Crystal & Case & Method & Remark & Result \\
\hline
amorphous InGaZnO4 with 6.9 OH groups/nm² & surface In atom (bonded to 5 O, and to O of the adsorbate; 1.2 Å below the adsorbate-free surface's top heavy atom) beside the adsorbed product of the step O-Sn(OMe)3* + H2O → O-Sn(OH)(OMe)2* + MeOH (earlier: Sn(OMe)4 monomer binds at O-H and loses OMe as MeOH), 0.86 nm⁻² coverage & r2SCAN+rVV10 & one small patch, and a learned potential made the glass; the surface is metastable, as it has a lower form; the product may have lower forms & shortest In–O bond length 2.05 Å; d_max(In–O) 2.24 Å; bond length between surface In and adsorbate O 2.24 Å \\
In2O3(111) (bixbyite, clean surface) & surface In atom (bonded to 4 O, and to F of the adsorbate; 0.8 Å below the adsorbate-free surface's top heavy atom; one of 2 alike) beside reacted NF3 (split into NO (with O from the slab, on O) and 3 × F (on In)), 0.56 nm⁻² coverage & r2SCAN+rVV10 & other products may be lower & shortest In–O bond length 2.09 Å; d_max(In–O) 2.24 Å; bond length between surface In and adsorbate F 2.20 Å \\